First-principles data

Zn-ZIF with CN at the 2-position and H at the 4- and 5-positions of the linker was studied in PBE-D3, where its stiffness under even strain equals 6.47 GPa, its static permittivity equals 2.60 and its density equals 1.03 g/cm³. Within PBE-D3, Cd-ZIF with CH3 at the 2-position and N at the 4- and 5-positions of the linker is found to have a stiffness under even strain of 7.54 GPa and a largest sphere that fits of 12.4 Å.